DFT results

According to ωB97X-D3(BJ), gaseous GeCl3(hfac)⁻ (doublet, anion of: trichloro(hexafluoroacetylacetonato)germane) has a net Hirshfeld charge on the Ge atom of 0.47 e, a Hirshfeld q$_{min}$(Cl) of -0.28 e, a highest Hirshfeld charge on any Cl atom of -0.19 e, a net Hirshfeld charge on the coordinated hfac of -0.79 e, a Hirshfeld spin population ρ$_{spin}$(Ge) of 0.02 and a Hirshfeld spin on each Cl of 0.00.